{"compound": "SrMgCu₂Zn₂", "space_group": "P3̄m1", "method": "OFR2", "density of states within about 0.2 eV of the Fermi energy [states/eV per atom]": 0.436}
{"compound": "TaRuIrAl", "space_group": "Pmmm", "method": "GGA-PBEsol", "density of states within about 0.2 eV of the Fermi energy [states/eV per atom]": 0.471, "average band velocity magnitude at E_F [10⁵ m/s]": 4.968, "G_H [GPa]": 103.5, "Young's modulus E in the Hill approximation [GPa]": 274.0, "direction-averaged Drude plasma frequency [eV]": 4.887, "direction-averaged ρλ [10⁻¹⁶ Ω m²]": 11.82}
{"compound": "MgTaRu₂", "space_group": "P4/mmm", "method": "GGA-PBEsol", "density of states within about 0.2 eV of the Fermi energy [states/eV per atom]": 0.564, "average band velocity magnitude at E_F [10⁵ m/s]": 4.638, "G_H [GPa]": 93.64, "Young's modulus E in the Hill approximation [GPa]": 240.0, "elastic modulus C11 [GPa]": 364.4, "elastic modulus C12 [GPa]": 136.3}
{"compound": "BaLaZn₃In", "space_group": "P3m1", "method": "LDA (VWN)", "density of states within about 0.2 eV of the Fermi energy [states/eV per atom]": 0.805}
{"compound": "HfFeIrIn", "space_group": "F4̄3m", "system": "-1.2% biaxial strain in the (110) plane", "method": "OFR2", "density of states within about 0.2 eV of the Fermi energy [states/eV per atom]": 0.211, "average band velocity magnitude at E_F [10⁵ m/s]": 2.285, "strain energy per atom [meV atom⁻¹]": 5.942, "half-trace of the in-plane stress tensor (compression negative) [GPa]": -4.952}
{"compound": "Ca₂MgSnN", "space_group": "P4/mmm", "method": "TM", "remark": "doubtful", "density of states within about 0.2 eV of the Fermi energy [states/eV per atom]": 0.421}
{"compound": "ordered Ba₀.₅Ca₀.₅Sr₂InO", "space_group": "I4/mmm", "system": "+2.25% shear strain between [001] and [100]", "method": "r2SCAN meta-GGA", "density of states within about 0.2 eV of the Fermi energy [states/eV per atom]": 0.729, "strain energy per atom [meV atom⁻¹]": 1.583, "shear stress τ [GPa]": 0.800}
{"compound": "Li₃Zn", "space_group": "I4/mmm", "method": "DFT-LDA", "density of states within about 0.2 eV of the Fermi energy [states/eV per atom]": 0.378, "average band velocity magnitude at E_F [10⁵ m/s]": 8.340}